V3GaC2 (P63/mmc)
functional: DFT-HSE06
remark: doubtful: it includes the strain energy of another functional's geometry
formation enthalpy: -0.66 eV per atom